Computed values

Crystal & Symmetry & System & Functional & Energy of formation [eV/atom] \\
\hline
Cu3O8Sr3Y & I4mm, tetragonal & - & r²SCAN & -2.2 \\
Ba2O5W & C2/m, monoclinic & spin-restricted & r²SCAN & -3.0 \\